zinc blende SiGe [#216], manganese interstitial (Mn<sub>i</sub>), an ordered alloy, charge 0, spin 3/2, about C3v symmetry, nucleus: Ge with 4 Si at 2.40 to 2.48 Å and 1 Mn at 2.77 Å, 2.77 Å from the atom with the most spin, mean of 3 alike by HSE06 (remark: the ground state is unsure; the isotropic part lacks core polarization) => isotropic ⁷³Ge hyperfine constant -3.08 MHz, ⁷³Ge axial hyperfine parameter b (defined by A∥ = a + 2b) -0.63 MHz
α-quartz GeO<sub>2</sub>, substitutional magnesium impurity at the germanium site (Mg<sub>Ge</sub>), charge -1, spin 1/2, about C2 symmetry, nucleus: Ge with 4 O at 1.73 to 1.74 Å, 4.43 Å from the atom with the most spin, mean of 2 alike by PBEsol on HSE06 geometries (remark: the isotropic part lacks core polarization) => isotropic ⁷³Ge hyperfine constant 0.68 MHz, ⁷³Ge axial hyperfine parameter b (defined by A∥ = a + 2b) 0.01 MHz
diamond-cubic Ge [Fd-3m], Si on Ge's site next to interstitial H, at the measured lattice, charge 0, spin 1/2, about C3v symmetry, nucleus: Ge with 4 Ge at 2.44 to 2.45 Å, 8.41 Å from the atom with the most spin, mean of 3 alike by r2SCAN on HSE06 geometries (remark: this charge is never the stable one; probably depends on the cell's size; the isotropic part lacks core polarization) => isotropic ⁷³Ge hyperfine constant -16.0 MHz, ⁷³Ge axial hyperfine parameter b (defined by A∥ = a + 2b) -0.34 MHz
alpha-Al2O3 [R-3c], C on O's site next to Ge on Al's site, charge 0, spin 1/2, about C1 symmetry, nucleus: Ge with 1 C at 1.83 Å and 5 O at 1.88 to 2.09 Å, part of the defect, 1.83 Å from the atom with the most spin by DD-PBE0 on HSE06 geometries (remark: the isotropic part lacks core polarization) => isotropic ⁷³Ge hyperfine constant 28.2 MHz, ⁷³Ge axial hyperfine parameter b (defined by A∥ = a + 2b) -1.13 MHz